1. monoclinic ScFeTlCl6 (C2, #5): r²SCAN+U+rVV10 effective mass of electrons 9.50 m₀
2. monoclinic CaSeO3 (P21/m, #11): r²SCAN Se 4p orbital occupancy per atom 2.1, Se 4p-band center vs. VBM (occupied states) -5.02 eV, O 2p orbital occupancy per atom 5.0, O 2p-band center vs. VBM (occupied states) -2.72 eV
3. hexagonal CuScGe (P63mc, #186): r²SCAN ħω_p 1.80 eV, v_F,rms 4.07 ×10⁵ m/s, product of resistivity and mean free path 70.4 ×10⁻¹⁶ Ω m², plasma frequency along the direction where it is lowest 1.22 eV, plasma frequency along the direction where it is highest 2.03 eV, electrical resistivity times electron mean free path (ρ·λ) for transport along the best axis 57.3 ×10⁻¹⁶ Ω m²
4. tetragonal Ga5CuTe8 (P-42m, #111): r²SCAN+rVV10 average Cu Bader charge 0.19 e, average Ga Bader charge 0.67 e, average Te Bader charge -0.44 e
5. cubic AlZnPdZr (F-43m, #216): r²SCAN Al 3p orbital occupancy per atom 2.7, band center ε_3p − E_F of occupied Al states -3.58 eV
6. Sc3NiAl3Ge2 (P-62m): r²SCAN ρλ product along the least favorable axis 31.1 ×10⁻¹⁶ Ω m²
7. HfZn2Ga (P4/mmm): r²SCAN Hf 5d partial density of states at the Fermi level per eV per Hf atom 0.69, Zn 3d partial density of states at the Fermi level per eV per Zn atom 0.010, Ga 4s partial density of states at the Fermi level per eV per Ga atom 0.006, Ga 4p partial density of states at the Fermi level per eV per Ga atom 0.15
8. tetragonal ZnCa4 (I4/mmm, #139): r²SCAN ħω_p 4.12 eV, v_F,rms 4.71 ×10⁵ m/s, product of resistivity and mean free path 15.5 ×10⁻¹⁶ Ω m², plasma frequency along the direction where it is lowest 3.92 eV, plasma frequency along the direction where it is highest 4.51 eV, electrical resistivity times electron mean free path (ρ·λ) for transport along the best axis 13.3 ×10⁻¹⁶ Ω m²
9. Sc4RhAgGa2 (R-3m): r²SCAN Ga 4s orbital occupancy per atom 1.3, band center ε_4s − E_F of occupied Ga states -6.65 eV, Ga 4p orbital occupancy per atom 2.8, band center ε_4p − E_F of occupied Ga states -2.31 eV
10. trigonal Sr2BaCs3Cl9 (P-3m1, #164): r²SCAN+rVV10 shifted to the HSE06 gap refractive index n (λ → ∞) 1.59, optical dielectric constant 2.54, index of refraction n for 589 nm light 1.61, optical anisotropy Δn in the long-wavelength limit 0.007, birefringence at 589 nm 0.008, reciprocal dispersive power 46
11. Nb6WMo5 (Immm): r²SCAN ΔE_f -0.1 eV/atom
12. tetragonal Ag4MgY5 (P4/mmm, #123): r²SCAN bulk modulus K 63 GPa
13. rhombohedral BaZrB2O6 (R-3, #148): r²SCAN V_zz at the Ba nucleus 2.98 ×10²¹ V/m², η of the EFG at Ba 0.00, Ba NQCC (absolute value) 17.0 MHz, highest-frequency Ba NQR line 8.49 MHz, V_zz at the Zr nucleus -0.58 ×10²¹ V/m², η of the EFG at Zr 0.00
14. La2Ni3Zn (Fmmm): r²SCAN bulk modulus K 82 GPa
15. triclinic Mn8O13F3 (P1, #1): r²SCAN+U average atomic basin volume of manganese from Bader analysis 7.1 Å^3, average atomic basin volume of oxygen from Bader analysis 11.3 Å^3, average atomic basin volume of fluorine from Bader analysis 10.7 Å^3
16. monoclinic MgN3O9 (Cc, #9): r²SCAN magnetic moment 0.1 μB/atom
17. monoclinic Zr6C5O (C2/m, #12): r²SCAN unscreened Drude plasma energy 4.81 eV, lowest plasmon excitation energy 16.15 eV, solar energy absorption of an opaque layer 55 %, VLT (10 nm film) 46 %, width of the photon-energy range with hyperbolic dispersion 0.00 eV, ⟨ε_2^inter⟩ (800–2500 nm) 10
18. cubic PuScRb2O6 (Fm-3m, #225): r²SCAN shifted to the HSE06 gap refractive index n (λ → ∞) 2.28, optical dielectric constant 5.20, index of refraction n for 589 nm light 2.49, reciprocal dispersive power 5.5, direct absorption edge (α = 1 μm⁻¹) 2.84 eV, computed absorption onset relative to the band gap 0.03 eV
19. tetragonal Ga4CuPt3Ba2 (P-4m2, #115): r²SCAN Cu NQCC (absolute value) 23.1 MHz, highest-frequency Cu NQR line 11.6 MHz
20. tetragonal WCaO4 (I41/a, #88): r²SCAN electronic band gap at the r2SCAN level without SOC 4.60 eV
21. trigonal Na5CrP2O8F2 (P-3, #147): HSE06 computed band gap 5.2 eV
22. LaMgPd (P-62m): r²SCAN average volume per atom 24 Å³/atom
23. monoclinic AuBiOSe (P21, #4): r²SCAN m*_DOS (electrons) 0.86 m₀, effective density of states in the conduction band at 300 K 2e+19 per cm³, energy separation to the next conduction band 0.16 eV, effective mass of holes 1.4 m₀, m*_DOS,h 2.9 m₀, effective density of states in the valence band at 300 K 1.3e+20 per cm³
24. orthorhombic GaBaF5 (P212121, #19): r²SCAN shifted to the HSE06 gap direct absorption edge (α = 1 μm⁻¹) 8.64 eV, computed absorption onset relative to the band gap 0.11 eV, direct absorption edge (α = 10 μm⁻¹) 9.37 eV, direct contribution to the absorption coefficient at 589 nm 0.00 per μm, ideal solar conversion efficiency of a 0.5 micron thick PV cell without phonon-assisted absorption 0.0 %
25. cubic V2TiO4 (Fd-3m, #227): r²SCAN+U dE_g/dP -7.1 meV/GPa, computed bandgap volume deformation potential α_V 1.28 eV, computed volume deformation potential of the minimum direct band gap 1.09 eV, slope of ln(magnetic moment) vs. ln(volume) 0.33, bulk modulus (K) 181 GPa
26. tetragonal Ru2Sc3 (I4/mmm, #139): r²SCAN unscreened Drude plasma energy 4.39 eV, lowest bare plasma energy over all polarisations 4.11 eV, lowest plasmon excitation energy 12.35 eV, solar energy absorption of an opaque layer 46 %, VLT (10 nm film) 30 %, width of the photon-energy range with hyperbolic dispersion 0.00 eV
27. CuPH2Se4 (P1): r²SCAN + spin-orbit coupling hole-band spin splitting 8 meV, valence-band spin-splitting constant 0.11 eV Å, spin splitting Δ_CB 17 meV
28. monoclinic PdFeAs (P21/m, #11): r²SCAN bulk modulus K 128 GPa
29. tetragonal AlPd3Sr2Si4 (P-4m2, #115): r²SCAN Al NQCC (absolute value) 4.55 MHz, highest-frequency Al NQR line 1.37 MHz
30. orthorhombic Sn4Ga2Ba (Cmmm, #65): r²SCAN Im ε_inter at ħω = 3 eV 13, Im ε_inter at ħω = 5 eV 4.5
31. CoAlW2O8 (P-1): r²SCAN+U slope of ln(magnetic moment) vs. ln(volume) 0.26, bulk modulus (K) 190 GPa
32. trigonal YSrNaH6 (P3, #143): r²SCAN ab-plane hole mass 2.3 m₀, hole mass parallel to the c-axis 1.5 m₀